Li2SO in P6_3mc | DFT-r2SCAN (remark: doubtful: it includes the strain energy of another functional's geometry) | energy of mixing from LiO and LiS in the P63/mmc structure: 87.45 meV/atom